LDA run on osbornite (TiN), (1 1 0) surface plane, slab thickness = 7.4 Å finished: calculated band gap E_g = 0.0 eV [experiment: bulk TiN (rock-salt (B1), Fm-3m): band gap 0 eV (a metal, no gap)]